RuSi (space group Pm3̄m), free-standing wire, 0.96 nm across and running along [110],, 24 atoms/cell, cell formula Ru₁₂Si₁₂, 300 K, I ∥ wire axis, site-projected within atomic spheres by DFT (r2SCAN) → relative contribution of under-coordinated atoms to the ballistic conductance 89.0 %
Si₃₆O₇₅H₆ model of amorphous SiO₂ with a 1:6 OH-to-Si ratio, reaction Si-O + HBr → Si-Br + H-O of one molecule with one Si-O bond, at the top of the reaction barrier for one typical 1.59 Å bond, first shell of attacked Si: 4 O, of departing O: 2 Si, starting angle at O 172° by r²SCAN+rVV10 (remark: the glass is a bond-switching model; the attacked bond doesn't fully break) → distance of the departing oxygen atom from the attacked silicon atom 1.80 Å, Si···Br separation of the attacked centre and the guest molecule's Br 2.66 Å, separation between the incoming molecule's Br and the transferred H 3.06 Å, distance of the transferred hydrogen atom from the leaving oxygen atom 0.99 Å
gaseous Ge(NH2)(dmamp)⁺, doublet, cation of: amido(1-dimethylamino-2-methyl-2-propoxo)germanium by ωB97X-D3(BJ) → Ge Hirshfeld charge 0.53 e, net Hirshfeld charge on the amido (NH2) group 0.02 e, Hirshfeld charge on the 1-dimethylamino-2-methyl-2-propoxo ligand 0.45 e, Hirshfeld spin on Ge 0.58, sum of Hirshfeld atomic spin populations over the amido ligand 0.19, Hirshfeld spin population on the 1-dimethylamino-2-methyl-2-propoxo ligand 0.24
m-HfO₂, complex formed by substitutional Lu on the Hf site and substitutional Sn on the Hf site (LuHf–SnHf), charge 0, spin 1/2, about C1 symmetry, nucleus: Sn with 6 O at 2.00 to 2.13 Å, part of the defect, 2.68 Å from the atom with the most spin by DD-PBE0 on HSE06 geometries (remark: the isotropic part lacks core polarization) → isotropic ¹¹⁹Sn hyperfine coupling constant A_iso 105 MHz, anisotropic ¹¹⁹Sn hyperfine coupling constant b (A∥ = a + 2b) 6.29 MHz
gaseous AsHF2, name: difluoroarsine by binary-encounter-Bethe (BEB) theory on G0W0 levels//ωB97X-D3(BJ) (remark: not checked against measurements) → total electron-impact ionization cross section at 12 eV 0.0544 Å², total electron-impact ionization cross section at 15 eV 0.343 Å², total electron-impact ionization cross section at 20 eV 1.39 Å², total electron-impact ionization cross section at 30 eV 3.29 Å², total electron-impact ionization cross section at 50 eV 5.13 Å², total electron-impact ionization cross section at 70 eV 5.77 Å²
gaseous PH(SiH3), name: hydrido(silyl)phosphorus by G0W0@ωB97X-D3(BJ)//ωB97X-D3(BJ) (remark: not checked against measurements) → ionisation energy of occupied level 7, counted from the highest, degenerate levels grouped 13.4 eV, ionisation energy of occupied level 8, counted from the highest, degenerate levels grouped 17.5 eV, ionisation energy of occupied level 9, counted from the highest, degenerate levels grouped 19.9 eV, ionisation energy of occupied level 10, counted from the highest, degenerate levels grouped 20.5 eV
cubic Y2O3 (space group Ia-3), Fe on Y's site, charge +1, spin 2, on the Y site with 6 O at a mean 2.28 Å, about Ci symmetry, nucleus: Y with 6 O at 2.25 to 2.43 Å, 3.48 Å from the atom with the most spin, mean of 2 alike by hybrid DFT (HSE06) (remark: hardly checked against measurements for such a metal; the isotropic part lacks core polarization) → isotropic hyperfine constant a of yttrium-89 -0.96 MHz, axial component b of the ⁸⁹Y hyperfine tensor (where A∥ = a + 2b) -0.16 MHz
amorphous ternary oxide containing indium and gallium in a mole ratio of 3 to 1, O atom (neighbours Ga at 1.91 Å (which has 4 O), In at 2.25 Å (5 O), In at 2.26 Å (5 O), In at 2.53 Å (6 O); 3.18 Å from the defect) at an O vacancy (charge +2; the missing O was bonded to 2 In and 2 Ga; nearest metals Ga at 2.3 Å, In at 2.3 Å, Ga at 2.4 Å, In at 2.6 Å and Ga at 3.4 Å), broadening width 1 eV, energies corrected to reproduce the experimental peak in ZnO by LAK with a full core hole on r²SCAN geometries (remark: such values missed their lab check; a learned potential made the glass; includes a lasting rearrangement of the glass) → onset energy of the oxygen K-edge NEXAFS spectrum at the 0.25 Mb level 531.77 eV, normalized first moment of the O K-edge XAS spectrum over 528–548 eV 537.81 eV, location of the 1st of 2 maxima in the O K-edge absorption cross-section 533.4 eV, photon energy of O K-edge absorption peak 2 of 2 538.0 eV